Calculated properties

ZrCu3S4 (P-43m)
functional: r2SCAN
remark: doubtful: the average over energy may be far from the value at the Fermi level itself, and can even change the other way
mean density of states in a window of roughly ±0.2 eV centred on EF: 1.031 states/eV per atom

Au2Al2S2TeSe (P1)
functional: PBEsol
lowest zone-centre optic mode frequency (negative when imaginary): 36.35 cm-1
average electronic part of the relative permittivity: 8.355
long-wavelength refractive index n∞ averaged over polarisation directions: 2.890